Crystal  Symmetry  Case  Functional  Remark  Result
rhombohedral GaF3  -  point defect S_F  r²SCAN with HSE06 band edges  further charges may be stable  transition level above valence band (+3/+1) 2.60 eV; transition level below conduction band (+3/+1) 5.15 eV; transition level above valence band (+1/0) 3.71 eV; transition level below conduction band (+1/0) 4.04 eV; transition level above valence band (0/-1) 5.62 eV; transition level below conduction band (0/-1) 2.13 eV
La4As2O3S6  Iba2  (010) surface, half a layer of O termination above LaS, from the bulk band edges  DFT (r2SCAN)  -  electron affinity 3.2 eV
Mg3TeO6  R-3  interstitial O  r²SCAN with HSE06 band edges  -  transition level above valence band (+2/+1) 0.52 eV; transition level below conduction band (+2/+1) 4.58 eV; transition level above valence band (+1/0) 1.34 eV; transition level below conduction band (+1/0) 3.76 eV; transition level above valence band (0/-2) 3.43 eV; transition level below conduction band (0/-2) 1.67 eV
cubic spinel AgIn5S8  F-43m  point defect In_Ag, in the growth that favours it most  r²SCAN with HSE06 band edges  further charges may be stable; Its formation energy is below zero at every Fermi level, so either the crystal takes up this defect in bulk, or a competing phase that would limit it isn't listed  formation energy with Fermi level at valence band top (charge +2) -2.96 eV; formation energy with Fermi level at valence band top (charge +1) -2.06 eV; formation energy with Fermi level at valence band top (charge 0) -1.12 eV
RbSbF6  R-3  (11-20) surface, F termination above F and F, from the bulk band edges  DFT (r2SCAN)  -  electron affinity 4.1 eV
SrSnS2  P21/c  (001) surface, S termination above Sn  r²SCAN+rVV10  -  surface energy 0.5 J/m2
CoMoTeO6  P21212  (001) surface, 2 O termination above Mo, from the bulk band edges  hybrid DFT (HSE06)  -  ionization energy 8.1 eV
lapieite (CuNiSbS3)  -  point defect V_S, site 4a at 0.21 0.13 0.91, in the growth that favours it most  r²SCAN with HSE06 band edges  further charges may be stable  formation energy with Fermi level at valence band top (charge +2) 1.76 eV; formation energy with Fermi level at valence band top (charge +1) 0.94 eV; formation energy with Fermi level at valence band top (charge 0) 1.38 eV
ordered CuInTe1.5S0.5  C2  point defect V_S, in the growth that favours it most  r²SCAN+rVV10 with HSE06 band edges  -  formation energy with Fermi level at valence band top (charge 0) 1.32 eV; formation energy with Fermi level at valence band top (charge -1) 2.31 eV; formation energy with Fermi level at valence band top (charge -2) 3.37 eV
RbH2PO2  Pnma  interstitial H  hybrid DFT (HSE06)  -  transition level above valence band (+1/-1) 4.43 eV; transition level below conduction band (+1/-1) 2.35 eV
CaF2  Fm-3m  vacancy of Ca next to interstitial F  PBE0  -  binding energy (positive if they attract) (v_Ca(-1) + F_i(0) → v_Ca–F_i(-1)) 1.26 eV; binding energy (positive if they attract) (v_Ca(-2) + F_i(0) → v_Ca–F_i(-2)) 0.42 eV
BaGdFe2O5  Pmma  (001) surface, half a layer of Ba2O2 termination above Fe  r²SCAN+U  -  moment within spheres of topmost atoms (Fe) 3.67 μB; moment within spheres of topmost atoms (Gd) 6.88 μB
wurtzite GaN  P63mc  F_i–Mn_Ga center  hybrid DFT (HSE06)  Mn_Ga–F_i can rearrange into a lower defect  transition level above valence band (-1/-2) 2.99 eV; transition level below conduction band (-1/-2) 0.21 eV
Mn2RuSi  F-43m  (110) surface, Mn2RuSi termination above Mn2RuSi  DFT (r2SCAN)  -  surface energy 1.8 J/m2
KCuS  Pnma  point defect Cl_S  hybrid DFT (HSE06)  -  transition level above valence band (+1/-1) 2.01 eV; transition level below conduction band (+1/-1) 0.94 eV
alpha-LaS2  P21/c  (100) surface, ending in S over La, from the bulk band edges  DFT (r2SCAN)  -  ionization energy 5.6 eV
AgBSe2  I-42d  point defect Se_B, in the growth that favours it most  r²SCAN with HSE06 band edges  further charges may be stable  formation energy with Fermi level in mid gap 1.23 eV
CeOI2  R3m  -  r²SCAN+rVV10  -  nearest neighbours (Ce–O) 2.27 Å; nearest neighbours (Ce–I) 3.27 Å
Cs4SnO4  P21/c  point defect V_O (q = 0), site 4e at 0.08 0.23 0.98, O-rich  r²SCAN+rVV10  -  unrelaxed formation energy 3.86 eV; change of net moment 0.0 μB
La4Si2O7Se3  I41/amd  Mg on La's site, site 16h at 0 0.01 0.33  r²SCAN with HSE06 band edges  -  zero phonon line (electron capture at charge 0) 2.56 eV; relaxation energy (electron capture at charge 0) 0.65 eV; mean phonon energy (electron capture at charge 0) 25 meV; lower bound on the Huang Rhys factor (electron capture at charge 0) 26.2; classical barrier to nonradiative capture (electron capture at charge 0) 1.42 eV; emission peak if radiative (electron capture at charge 0) 1.92 eV
BiPO4  P21/m  (010) surface, ending in O over BiPO2  DFT (r2SCAN)  -  filled surface states above valence top 0.27 eV; tensile surface stress averaged over directions 1.1 N/m
InAlTe3  Cc  point defect Mg_In  r²SCAN+rVV10 with HSE06 band edges  -  transition level above valence band (0/-1) 0.06 eV; transition level below conduction band (0/-1) 1.55 eV
CaWO4  I41/a  (101) surface, CaO termination above O, from the bulk band edges  hybrid DFT (HSE06)  -  ionization energy 7.2 eV
Ruddlesden-Popper Sr2SnO4  I4/mmm  N on O's site, site 4c at 0 0.5 0  r²SCAN with HSE06 band edges  further charges may be stable  zero phonon line (electron capture at charge 0) 2.42 eV; relaxation energy (electron capture at charge 0) 1.24 eV; mean phonon energy (electron capture at charge 0) 49 meV; lower bound on the Huang Rhys factor (electron capture at charge 0) 25.5; classical barrier to nonradiative capture (electron capture at charge 0) 0.28 eV; emission peak if radiative (electron capture at charge 0) 1.18 eV
TiRhPtIn  I-4m2  (112) surface, TiRhPtIn termination above TiRhPtIn  DFT (r2SCAN)  -  work function 4.4 eV
monoclinic NaSbS2  C2/c  point defect Na_Sb, in the growth that favours it most  r²SCAN with HSE06 band edges  further charges may be stable  formation energy with Fermi level at valence band top (charge 0) 0.71 eV; formation energy with Fermi level at valence band top (charge -2) 0.96 eV
scheelite-type YVO4  I41/a  native vanadium interstitial  r²SCAN with HSE06 band edges  -  zero phonon line (electron capture at charge +3) 2.22 eV; relaxation energy (electron capture at charge +3) 0.57 eV; mean phonon energy (electron capture at charge +3) 69 meV; lower bound on the Huang Rhys factor (electron capture at charge +3) 8.2; classical barrier to nonradiative capture (electron capture at charge +3) 1.19 eV; emission peak if radiative (electron capture at charge +3) 1.65 eV
sanmartinite (ZnWO4)  -  point defect Cl_O, site 4g at 0.24 0.12 0.6  r²SCAN with HSE06 band edges  -  unpaired electrons (charge +1) 0.00; unpaired electrons (charge 0) 1; unpaired electrons (charge -1) 0.00
NpH2  Fm-3m  (110) surface, ending in NpH2 over NpH2  DFT (r2SCAN)  -  moment within spheres of topmost atoms (Np) 3.25 μB
ThGeO4  I41/amd  (101) surface, Th termination above 2 O, from the bulk band edges  hybrid DFT (HSE06)  -  ionization energy 6.0 eV
Sr3Ta2O8  C2/c  (110) surface, SrO2 termination above O, from the bulk band edges  DFT (r2SCAN)  -  ionization energy 4.9 eV
zinc blende BAs  -  diffusion of interstitial Cu, charge state +1  CCSD(T) embedded in RPA+  The region's orbitals weren't clearly set apart from the rest in both structures, so the two regions may not be alike; this method missed its lab check  migration barrier (in all three dimensions) 0.98 eV